Simulation summary

At the rev-vdW-DF2 level, MoNbS4 [R-3m, no. 166] (1:1 superlattice) shows a formation energy of -0.96 eV per atom.
According to DFT-HSE06, simple hexagonal tin has a density of states within about 0.4 eV of the Fermi level of 0.419 states/eV per atom.
At the DFT-HSE06 level, CoInSn [P4/mbm, no. 127] (1:1 superlattice) shows a formation energy of 0.17 eV per atom.
At the DFT-HSE06 level, As2Ga3In3P4 [C222, no. 21] (2:2 superlattice) shows a density of 4.811 g/cm³, a mean distance to the nearest neighbour of 2.465 Å, a lattice constant a of 5.734 Å, a lattice constant b of 17.23 Å, a lattice constant c of 11.56 Å and a mean distance from In to its 4 nearest neighbours of 2.557 Å.
At the DFT-HSE06 level, BCCr4 [P4/nbm, no. 125] (1:1 superlattice) shows a density of states within about 0.4 eV of the Fermi level of 0.511 states/eV per atom.
At the r²SCAN+D3(BJ) level, TaNbSe2S2 [Cm] (1 + 1 superlattice) shows a volume of 20.9 Å³ per atom.
According to DFT-PBEsol, FeCo2Zn [Fm-3m] has a magnetic moment of 1.19 μB per atom.
According to MACE-MPA-0 (machine-learned potential), C2MoTa [P-6m2, no. 187] (2:2 superlattice) has a volume of 10.9 Å³ per atom.
According to PET-OMat-S (machine-learned potential), ordered Mo0.5W0.5Al5 [P321, no. 150] (2:2 superlattice) has a shear modulus (Hill average) of 100.9 GPa, a Young's modulus (Hill average) of 244.9 GPa, a Poisson's ratio (Hill average) of 0.214, a longitudinal speed of sound in a polycrystal of 7.487 km/s, a transverse speed of sound in a polycrystal of 4.517 km/s and an elastic Debye temperature of 597.9 K.
According to DFT-HSE06, ordered Mg0.5Cd0.5CoNiIn [P-4m2, no. 115] (1:1 superlattice) has a magnetic moment of 0.42 μB per atom.
According to PET-OMat-S+D3(BJ) (machine-learned potential), LiTlBr4 [C2/m] has a bulk modulus of 17 GPa.
At the HISS level, Zr2Ti2IrCu [Pmm2] (2 + 2 superlattice) shows a density of states within about 0.4 eV of the Fermi level of 0.494 states/eV per atom.
According to DFT-HSE06, Ir3PtCoNi [Pc] (2 + 2 superlattice) (remark: doubtful: the cells may be in different spin or electronic states, so their differences needn't come from the stated change) has a spin polarisation near the Fermi level of -0.31 % and a largest spin moment on one atom of 2.297 μB.
At the DFT-PBEsol level, HfVS4 [P-3m1] shows a density of states within about 0.4 eV of the Fermi level of 0.418 states/eV per atom, a spin polarisation near the Fermi level of 79.39 % and a largest spin moment on one atom of 1.414 μB.
As measured, InSe (phase not stated) has an electron mass of 0.143 m_e. At the DFT-HSE06 level, InSe [Pnnm] shows an electron effective mass of 0.25 electron masses.
At the DFT-r2SCAN level, Co4CuMnSn2 [P4/mmm, no. 123] (2:2 superlattice) (remark: doubtful: it relaxed to a cell whose proportions differ from the given one's by over 8%) shows a density of states within about 0.4 eV of the Fermi level of 0.627 states/eV per atom, a spin polarisation near the Fermi level of -30.35 % and a largest spin moment on one atom of 3.529 μB.